{"compound": "vacuum-separated Hf0.5Zr0.5O2 (110) slab containing 7 cation planes and constructed from the tetragonal structure (space group P42/nmc)", "system": "indices defined for lattice constants 3.6, 3.6, 5.2 Å, hafnium and zirconium occupying alternate planes, nothing adsorbed", "method": "r²SCAN+rVV10", "remark": "not checked against measurements; the film left that phase as it relaxed, and what it became depends on the search", "half the slab's total excess 2D stress along the 5.06 Å lattice vector (tensile positive) [N/m]": 0.10, "excess stress per surface transverse to the 5.06 Å cell edge (positive values tensile) [N/m]": 2.22, "excess shear stress per face along the 5.06 Å cell edge (absolute value) [N/m]": 0.28}